DFT results

formula & space group & system & measured & theory & remark & result \\
\hline
Cu1 Rb1 S2 Se1 Th1 & Cmcm & - & - & HSE06 & - & magnetization M 0.00 Bohr magnetons per atom \\
Na2Ti6O11 & C2/m & - & - & r²SCAN & - & magnetization M 0.00 Bohr magnetons per atom \\
Ir23 La6 Nd4 & R-3m & - & - & r²SCAN & 4f moments left out & magnetization M 0.00 Bohr magnetons per atom \\
Au3Zn & I4/mmm & - & - & r²SCAN & - & magnetization M 0.00 Bohr magnetons per atom \\
In7Te10 & R32 & (02-21) surface & - & r2SCAN+rVV10 & - & surface energy σ 0.40 J/m^2 \\
Ni2 Sb1 & P4/nmm & - & - & r²SCAN & - & magnetization M 0.00 Bohr magnetons per atom \\
Zr2AsO2 & P-3m1 & - & - & r²SCAN & - & ρ_calc 6.44 g/cm3; formation energy with respect to competing phases 222 meV atom⁻¹; E_coh 6.54 eV atom⁻¹; density of states at the Fermi energy 0.59 per eV per atom \\
hexagonal MoSi2 & - & - & MoSi2 (tetragonal, I4/mmm): bulk modulus 191.8 GPa (about 95% dense, 5.991 g/cc) & r²SCAN & - & bulk elastic modulus 222 GPa \\